rev-vdW-DF2 gives Pt(CH₃)₂(CO)* → Pt(CH₃)₂* + CO* over the Si-terminated (011) facet of PtSi (b < a < c) (remark: this method missed its lab check) an activation barrier from the adsorbed reactant of 0.36 eV. DFT-r2SCAN predicts that an In atom (with a share of the trapped electrons; neighbours O at 2.08, 2.09, 2.34 and 2.46 Å; nearest metal Ga at 2.62 Å; 2.65 Å from the defect) at interstitial H (charge -1; as a hydroxyl; nearest metals Zn at 2.4 Å, Zn at 2.5 Å, In at 2.6 Å, In at 2.6 Å and In at 2.7 Å) in amorphous In-Ga-Zn oxide (In:Ga:Zn = 2:1:3) (remark: such values missed their lab check, which had only other elements; a learned potential made the glass; metals trap two of the electrons, and in HSE06 such forms are almost never as stable as charge +1; includes a lasting rearrangement of the glass; the sign means little, as η is near 1) has a quadrupole coupling C_Q of ¹¹⁵In of 283 MHz and a field-gradient asymmetry η of 0.87. binary-encounter-Bethe (BEB) theory on Hartree-Fock orbitals with an ωB97M-V threshold predicts that gaseous Se(NH2) (name: amidoselenium) (remark: not checked against measurements; its ionization threshold is unsure) has a total electron-impact ionization cross section at 70 eV of 6.86 Å², a total electron-impact ionization cross section at 100 eV of 6.47 Å², a total electron-impact ionization cross section at 200 eV of 4.92 Å², a total electron-impact ionization cross section at 500 eV of 2.80 Å² and a total electron-impact ionization cross section at 1000 eV of 1.67 Å². DFT-r2SCAN gives phosphorus substituting for aluminum at the Σ9 (221)[11̄0] symmetric tilt grain boundary in CsCl-type NiAl (Γ = 1/0.74 atoms/nm²) (remark: not checked against measurements) a segregation energy from a substitutional site in bulk NiAl (negative if bound) (most stable site) of -1.03 eV. DFT-r2SCAN predicts that an O atom (bonded to 3 In and 2 Zn; 3.59 Å from the defect) at interstitial H (charge -1; as H on metal; nearest metals Zn at 1.6 Å, In at 2.3 Å, In at 2.5 Å, Zn at 2.8 Å and In at 3.1 Å) in non-crystalline In-Zn oxide of metal composition In:Zn = 1:2 (remark: not checked against measurements; a learned potential made the glass; the structure isn't a minimum in HSE06; usually not the lowest form at this charge; includes a lasting rearrangement of the glass; without the cell's charged background, about 0.2 eV higher per unit of positive charge; with the core hole its sign may differ) has an initial-state O 1s binding-energy shift (relative to its element's mean in the defect-free film) of -0.56 eV and an initial-state O 1s binding-energy shift (relative to the same atom without the defect) of -0.24 eV. rev-vdW-DF2 on r2SCAN+rVV10 geometries predicts that the reaction Si-C + H2 → Si-H + H-C of one molecule with one Si-C bond in amorphous SiOCN with 11% H (modelled as Si40O40N18C10H14) (lowest found in a search over such bonds) (remark: barely checked against measurements; the glass is a bond-switching model; probably about 0.2 eV too low, to judge by coupled cluster on molecules) has a transition-state energy (relative to the free gas and the empty glass) of 1.83 eV. r2SCAN-D4/SMD//B3LYP-D4 with no outer waters gives the aqueous conversion of [TiO(C6H4O2)(OH)2]²⁻ (distorted square pyramidal, singlet, ligand bound by 2 phenolic O) to [Ti(C6H4O2)(OH)4]²⁻ (octahedral, singlet, ligand bound by 2 phenolic O) (balanced by liquid water; ligand, in any protonation state: catecholate) (remark: not checked against measurements) a standard Gibbs energy change at 25 °C of 6.1 kJ/mol. one-shot HSE06 on r2SCAN+rVV10 orbitals and geometries predicts that a free-standing (010) film of 4 cation layers cut from antipolar orthorhombic (Pbca) Hf0.5Zr0.5O2 (indexed on a 10.0 × 5.2 × 5.1 Å cell, Hf and Zr in alternate planes, bare) (remark: not checked against measurements) has a surface energy (mean of both faces) of 1.61 J/m², an energy relative to the bulk monoclinic (P21/c) phase of 691.8 meV per cation and an energy of the crystal that it was cut from relative to the bulk monoclinic (P21/c) phase of 54.8 meV per cation. r2SCAN+rVV10 gives the etch step (*Si)Ge(OH)3 + HCl(g) → *SiH + GeCl(OH)3(g) (HCl breaking the last Ge-Si back bond) on (111) surface of silicon with every outermost atom terminated by a single hydrogen atom (periodic slab with a lateral area of 1.15 nm²) a change in the cell's outward dipole (at the transition state, from the surface before the step) of -0.30 e Å, a Hirshfeld charge of the reacting Si atom (at the transition state) of 0.05 e, a Hirshfeld charge of the reacting Ge atom (at the transition state) of 0.53 e, a Hirshfeld charge of the reacting Cl atom (at the transition state) of -0.21 e, a Hirshfeld charge of the reacting H atom (at the transition state) of -0.02 e and a change in the cell's outward dipole (after the step, with any gaseous product gone, from the surface before the step) of 0.07 e Å. DD-r2SCAN gives substitutional copper in diamond-cubic Ge (N↑ − N↓ equivalent to 1 μB at q = 0 and 2 μB at q = -1) (remark: the spin is unsure; depends on the cell's size; such barriers missed their lab check, and real ones can be far lower) a Marcus capture barrier (hole capture at charge -1) of 0.17 eV. r2SCAN+rVV10 predicts that one Sc atom on free-standing graphene with a divacancy whose 4 rim atoms are each terminated by one H (in its most strongly bound position) (remark: the spin state depends on the k-mesh) has a Hirshfeld moment of Sc of 0.00 μB and a net spin moment of 0 μB. DFT-PBEsol predicts that anatase TiO2 with 2 Mg for Ti and 4 Ta for Ti in 12 formula units (lowest arrangement found, stress-free, space group P-1, the ideal anatase cell's axes a ≤ b) (remark: not checked against measurements) has a lattice constant a of 3.820 Å, a lattice constant b of 3.821 Å, a lattice constant c of 9.833 Å, a volume per formula unit of 35.88 Å³ and a largest deviation of a cell angle from 90° of 0.1 degrees.